Simulation summary

HSE06 on r2SCAN geometries gives a Ga atom (neighbours O at 1.86, 1.89, 1.89, 1.98 and 2.18 Å; nearest metal Zn at 2.91 Å; 4.01 Å from the defect) at interstitial H (charge 0; as H on metal; nearest metals Zn at 1.7 Å, Ga at 2.4 Å, In at 2.7 Å, Zn at 2.8 Å and Ga at 2.9 Å) in amorphous InGaZnO₄ (a-InGaZnO₄) (remark: a learned potential made the glass; the structure isn't a minimum in HSE06; this form is never the stable one in HSE06) a s-orbital spin population in the atom's PAW sphere of -0.001 electrons, a p-orbital spin population in the atom's PAW sphere of 0.001 electrons and a d contribution to the atomic spin moment inside the PAW sphere of 0.001 electrons.